Computed values

[ωB97M-V/SMD//B3LYP-D4] wet-chemical oxidation of the Si-Si bond in the native-oxide-on-silicon model cluster SiH(OSiH3)(SiH3)-SiH3 by aqueous H2O2 containing HCl, 3 additional explicit water molecules, 1 M preassociated etchant, single-step oxidation (remark: this method missed its lab check): overall free-energy barrier ΔG‡ (25 °C, largest climb from the reactants or any earlier minimum) = 113.2 kJ/mol, decadic logarithm of the Eyring–Polanyi rate per bond in s⁻¹ at 25 °C with the pre-formed etchant complex at 1 mol dm⁻³ = -7.0
[PBE0-D3(BJ)/SMD//B3LYP-D4] reaction Si(SiH3)(OH)2-SiH3 + OH⁻ (Si-Si cleavage, aqueous, Si cluster model), 1 M etchant, 2 more waters treated explicitly, associative channel (remark: this method missed its lab check): overall free-energy barrier ΔG‡ (25 °C, largest climb from the reactants or any earlier minimum) = 51.5 kJ/mol, per-bond log10 TST rate (rate in s⁻¹) for 1 M etchant at T = 25 °C = 3.8
[ωB97M-V//ωB97X-D3(BJ)] gaseous SnMe3(NiPr2), name: (diisopropylamido)trimethyltin (remark: the ion is at best metastable): excess-electron orbital weight outside the occupied free-atom shells (relaxed anion) = 6 %, excess-electron orbital RMS radius (optimised anion) = 2.4 angstrom
[HSE06] ordered Hf0.5Zr0.5O2 [Pc], La-La pair (LaZr–LaZr), polar orthorhombic phase, Hf and Zr in alternate (001) planes, charge -1, spin 1/2, about C1 symmetry, nucleus: O with 1 O at 2.06 Å, 2 Hf at 2.17 to 2.36 Å and 2 Zr at 2.23 to 2.27 Å, 2.06 Å from the atom with the most spin (remark: this charge is never the stable one): N_p↑ − N_p↓ in the atom's PAW sphere = 0.348 electrons
[rev-vdW-DF2] bare m-ZrO2(-111) surface, ordered monolayer of the alcohol C8H18O (R-OH → RO* + H*, R = octyl, H* on a surface anion), surface density 4.51 molecules per nm², 2 in each cell (remark: protons moved, so the layer isn't quite the equation's product): number of gauche defects in the tails = 0 per cell, mean count of surface attachment bonds = 1 per molecule, average O–Zr bond length (molecule–surface) = 2.23 angstrom
[r²SCAN+rVV10] short-circuited Zr/wz-Al0.75Y0.25N/Zr heterostructure with all layers (0001)-oriented, hcp zirconium contacts strained to fit a film 8 cation layers thick, ordered alloy with the less common cation in zigzag chains, single polarization domain (remark: not checked against measurements; an interface reacted; a band edge is near the Fermi level in r2SCAN+rVV10, so carriers may spill into the film): polarization along the film normal for the mid-film geometry at zero electric field, with respect to the layered hexagonal structure = 119.3 μC/cm2, displacement field D in the middle of the film = 122.5 μC/cm2
[ωB97M-V/SMD//B3LYP-D4] NH3-facilitated splitting of the Si–N linkage of Si(NHSiH3)(NH2)2-NH2 (a molecular model of silicon nitride) by water in aqueous media, 1 M etchant, 3 more waters treated explicitly, associative channel (remark: this method missed its lab check): free energy at 25 °C of the third activated complex (cleavage of the Si-N bond) with the separated reactants taken as zero = 3.7 kJ/mol, Gibbs free energy of the product complex relative to the separated reactants at 25 °C = -40.3 kJ/mol
[r²SCAN on HSE06 geometries] zinc-blende GaAs [F-43m], O on As's site next to Te on As's site, charge +1, spin 1/2, about C1 symmetry, nucleus: Ga with 3 As at 2.46 Å, with the most spin (remark: this charge is never the stable one; the isotropic part lacks core polarization; in a test radical the isotropic part was over 25% off the all-electron value): gallium-69 contact hyperfine constant = 1601 MHz, ⁶⁹Ga anisotropic hyperfine parameter b (A∥ = a + 2b) = 75.1 MHz
[HSE06] interstitial C near the interface of SiO2 on 4H-SiC(1-100), 6.2 Å into the 4H-SiC from interface 2, bonded to 1 C + 2 Si at charge +2, bonded to 4 Si at charge -2 (remark: one site in one model; the defect moves or rebonds away from this site; its depth differs with its charge; this method missed its lab check; includes rebonding): Franck–Condon level for -1 → -2 above the valence band top of 4H-SiC = 3.42 eV, Franck-Condon relaxation energy in charge state -2 after the vertical transition from -1 = 0.50 eV, Franck–Condon level for -2 → -1 above the valence band top of 4H-SiC = 2.33 eV, Franck-Condon relaxation energy in charge state -1 after the vertical transition from -2 = 0.59 eV, 1D configuration coordinate offset ΔQ, charge states -1/-2 = 12.7 amu^½ Å
[a mean-field microkinetic model on optB88-vdW//rev-vdW-DF2 (worse than guessing on published processes)] thermal ALD of Ni on Ni(111) from Ni(acac)2, then (CH3)3CNH2, doses: 10 Pa for 2 s then 100 Pa for 10 s, with 5 s purges, acac: acetylacetonate (remark: this model missed its lab check; the model has no sink for the precursor's carbon, so any that stays limits growth; no growth of Ni, with solid C favoured; that may be false, as this functional puts deposition too far uphill): net Ni GPC at 100 °C = 0.00 atoms/nm², net Ni GPC at 200 °C = 0.00 atoms/nm², net Ni GPC at 300 °C = 0.00 atoms/nm², net Ni GPC at 400 °C = 0.00 atoms/nm²
[rev-vdW-DF2] SiH2Cl2 adsorbate on Si-terminated NiSi2(111) bearing 8.7 Cl atoms nm⁻², cell cross-section 1.15 nm^2 (remark: the surface itself rearranges): internal Cl-Si bond length of the adsorbate = 2.06 angstrom, internal Si-H bond length of the adsorbate = 1.48 angstrom
[r²SCAN with HSE06 band edges] ordered AlSb0.125As0.875 [F-43m], Ga on the Al site (GaAl), site 16e of an ordered alloy, neighbours 3×As and 1×Sb, ⟨d⟩ = 2.49 Å, all Δμ = 0 (elemental references) (remark: not checked against measurements): defect formation energy at mid-gap = 0.29 eV, energetically most favorable charge state, Fermi level halfway between VBM and CBM = 0.00 e
[rev-vdW-DF2 on r²SCAN+rVV10 geometries] lone zirconium atom on a free-standing one-layer 1H-WS2 membrane with a small pore of two neighbouring missing S columns (remark: the same calculation in r2SCAN+rVV10 missed its lab check; a lower state that displaces an atom of the sheet isn't counted): −ΔE_ads at the most stable site, relative to the free atom = 6.62 eV, relative energy of the deepest site (zero: adatom on pristine sheet) = -4.13 eV
[HSE06 on r²SCAN geometries] amorphous In-Ga-Zn oxide (In:Ga:Zn = 2:1:3), O atom (bonded to 4 Zn; 3.28 Å from the defect) at an O vacancy holding one H (charge -1; as H on metal; the missing O was bonded to 2 In and 2 Zn; nearest metals In at 2.2 Å, In at 2.3 Å, Zn at 2.4 Å, Ga at 2.9 Å and Zn at 3.0 Å) (remark: such values missed their lab check; a learned potential made the glass; it may ionize in a larger cell; metals trap two of the electrons, and in HSE06 such forms are almost never as stable as charge +1): oxygen-17 quadrupolar coupling C_Q = -2.65 MHz
[r²SCAN on HSE06 geometries] hexagonal La2O3 [P-3m1], Ni on La's site, charge +1, spin 2, about Cs symmetry, nucleus: La with 7 O at 2.37 to 2.76 Å, 3.93 Å from the atom with the most spin, mean of 2 alike (remark: a lower, rearranged state exists): N↑ − N↓ in the atom's Voronoi cell = 0.005 electrons
[HISS] silicon dangling bond with two Si neighbors and one O neighbor, near the interface between Si(001) and HfO2, 0.4 Å into the Si from interface 1, the upper (001) face of Si against HfO2, total charge 0, reaction: Si• + HCl → Si-Cl + H (remark: one path at one site in one model; the released atom ends up bonded, not free; an end point may not be fully relaxed; the path dips below its start; the path dips below its end; the products have a lower arrangement; not checked against measurements): reaction energy = -0.79 eV
[RPBE on rescaled r²SCAN geometries] Al3Hf [I4/mmm], Al3Ti-type structure (remark: not checked against measurements): bulk ballistic G/A along [001] (T = 300 K) = 0.463 ×10¹⁵ S/m²
[BEEF-vdW on rev-vdW-DF2 geometries] bare GaN(10-10), ordered monolayer of the carboxylic acid C13H26O2 (R-COOH → RCOO* + H*, R = dodecyl, H* on a surface anion), 3.04 molecules per nm², 1 per cell (remark: this kind of calculation missed its lab check; such changes were mostly too negative): vacuum level shift ΔE_vac on coating, excluding band bending = -1.17 eV
[r2SCAN] Al3Ir [P63/mmc], freestanding (11-20) thin film (t = 1.07 nm), at 300 K, for charge transport in the [1-100] direction in a slab of 5 atomic planes (remark: not checked against measurements): ballistic Landauer conductance per width = 6.02 G₀/nm, ballistic conductance per unit cross-sectional area = 0.437 ×10¹⁵ S/m², ballistic conductance per unit area normalised by its bulk value = 1.87, CRTA conductivity divided by the bulk value at identical τ = 1.97
[r²SCAN+rVV10] β-Si3N4(0001) with 6.0 NH2 and 6.0 NH per nm², band of the scissor of NH2 bonded to Si (4 modes per cell) at the reacting site before the step Ru(chd)(CO)3 → Ru(chd)(CO)2* + CO (chd = 1,3-cyclohexadiene), 1.5 nm² cell (remark: such values missed their lab check in r2SCAN+rVV10): ω_harm (lowest mode of the band) = 1523 cm⁻¹, upper end of the band's harmonic frequency range = 1534 cm⁻¹, harmonic vibrational frequency for an electric field normal to the surface = 1534 cm⁻¹, harmonic wavenumber for an electric field parallel to the surface = 1525 cm⁻¹
[r2SCAN] amorphous indium zinc oxide with an atomic In:Zn ratio of 5:1, O atom (bonded to 4 In; 3.94 Å from the defect) at interstitial H (charge +1; as a hydroxyl; nearest metals In at 2.5 Å, In at 2.6 Å, In at 2.7 Å, In at 2.8 Å and Zn at 2.9 Å) (remark: such values missed their lab check; a learned potential made the glass): oxygen-17 quadrupolar coupling C_Q = 2.42 MHz, electric field gradient asymmetry parameter = 0.34
[HSE06 on r²SCAN geometries] amorphous indium zinc oxide with an atomic In:Zn ratio of 2:1, In atom (bonded to 6 O; 2.82 Å from the defect) at interstitial H (charge +1; as a hydroxyl; nearest metals In at 2.6 Å, In at 2.7 Å, In at 2.8 Å, In at 2.9 Å and In at 3.0 Å) (remark: such values missed their lab check, which had only other elements; a learned potential made the glass; the sign means little, as η is near 1): indium-115 quadrupolar coupling C_Q = -114 MHz
[r²SCAN ΔSCF on r²SCAN+rVV10 geometries] Si(100)-(2×1):H,OH with one of each on every dimer and all OH along the same edge of the row, N atom (in a molecule with no bond to the surface; bonded to 2 N; accepting an H bond from O) of intact adsorbed benzotriazole, adsorbate coverage of 0.85 per nm² (remark: not checked against measurements; the surface is metastable, as it has a lower form; less sure, as electrons probably drifted into a level that the hole pulls down): core-level N 1s binding-energy shift (relative to N bonded to 2 N in gaseous benzotriazole) = -0.31 eV, final-state (screening) part of the N 1s shift (relative to N bonded to 2 N in gaseous benzotriazole) = -1.37 eV
[r²SCAN+rVV10] clean Co(0001), reaction W(CO)6 → W(CO)5* + CO* (dissociative adsorption), periodic surface cell, 0.84 nm²: Bader charge of the reacting Co atom at the transition state = 0.10 e, Bader charge of the reacting W atom at the transition state = 1.64 e, Bader charge of the reacting C atom at the transition state = 0.76 e
[optB88-vdW//rev-vdW-DF2] W(CO)6 (g) + 6 H2O (g) = W (s) + 6 CO2 (g) + 6 H2 (g) (remark: this method missed its lab check, putting depositions too far uphill): reaction energy (electronic) = 0.40 eV, Gibbs reaction energy at 200 °C, all gases at 1 bar each = -2.89 eV, Gibbs reaction energy at 300 °C, all gases at 1 bar each = -3.37 eV, Gibbs reaction energy at 400 °C, all gases at 1 bar each = -3.86 eV
[HISS] an O vacancy near the interface of SiO2 on Si0.75Ge0.25(001) strained to Si, 0.9 Å into the Si0.75Ge0.25 from interface 1, total charge 0, reaction: Si-Si + H2O → Si-OH + H-Si (remark: one path at one site in one model; the bonds that change differ from those named; not checked against measurements): activation energy of the reverse reaction = 1.63 eV
[PBEsol on HSE06 geometries] monoclinic HfO2 [P21/c], N on O's site next to Ta on Hf's site, charge +1, spin 1/2, on the O site with 3 Hf at a mean 2.08 Å, about C1 symmetry, nucleus: Hf with 6 O at 2.03 to 2.24 Å and 1 N at 2.22 Å, 2.22 Å from the atom with the most spin (remark: hardly checked against measurements for such a metal; this charge is never the stable one; the isotropic part lacks core polarization): ¹⁷⁷Hf isotropic hyperfine parameter a_iso = -13.6 MHz, ¹⁷⁷Hf dipolar HFC A_dip (A∥ = A_iso + 2A_dip) = -0.43 MHz
[r²SCAN+rVV10] ferroelectric o-phase (Pca21) Hf0.5Zr0.5O2 (001) layer between two grounded Mo (110) contacts, 8 cation planes thick, ordered alloy, bcc Mo strained to fit the film, abrupt single-domain model, polarization counted from cubic fluorite, with Hf in place of all the outermost cations at its top interface, polarized toward the top interface, planes counted from the interface that the polarization points away from (remark: not checked against measurements): average Bader charge of the cations in cation plane 7 = 2.67 e, average Bader charge of the cations in cation plane 8 = 2.27 e
[r²SCAN+rVV10] polar orthorhombic (Pca21) ZrO2 with Sc on 6.25% of the cation sites and W on 3.12% of the cation sites, stress-free, one quasi-random Zr29Sc2WO64 cell: mean static relative permittivity at constant strain = 25.6, static dielectric tensor component ε_11 at fixed strain, with 1 along the long axis a = 21.6, ε_b at fixed strain (static) = 27.5, static dielectric constant parallel to the polarization axis c at constant strain = 27.8
[HSE06] near-interface Ga vacancy, Al2SiO5 on (0001) GaN, 0.8 Å into GaN from interface 1, Ga-polarity (0001) face of GaN touching Al2SiO5, 3 bonds to N and 1 to O (remark: one site in one model): net spin moment of the cell at charge +1 = 0.00 μ_B, shortest distance between N atoms on opposite sides of the vacancy, charge state +1 = 1.23 angstrom
[LAK on r²SCAN+rVV10 geometries] WSe2 (2H polytype, P63/mmc) containing 5.0×10²⁰ Cl atoms per cm³ on 1.56% of its Se lattice sites, bulk layered structure, periodically repeated neutral impurities, r2SCAN+rVV10 lattice of the pure host, spin-orbit coupling not included (remark: not checked against measurements): host-core-aligned shift of the valence band maximum (VBM) with doping = -0.023 eV, unfolded weight at the valence band edge E_v = 99 %, VBM weight on Cl = 0.2 %, energy of the minority-spin valence band edge relative to the majority-spin edge = 0.013 eV, CBM energy of the doped crystal relative to the pristine CBM, after alignment at the host cores = -0.057 eV, conduction-band-edge spectral weight after doping = 90 %
[HSE06 on r²SCAN geometries] amorphous indium gallium oxide with an atomic In:Ga ratio of 1:2, O atom (bonded to 2 In and 1 Ga; 3.75 Å from the defect) at an O vacancy holding one H (charge +1; as H on metal; the missing O was bonded to 2 Ga; nearest metals Ga at 1.8 Å, Ga at 2.0 Å, Ga at 2.7 Å, In at 3.3 Å and In at 3.6 Å) (remark: such values missed their lab check; a learned potential made the glass): oxygen-17 quadrupolar coupling C_Q = 5.62 MHz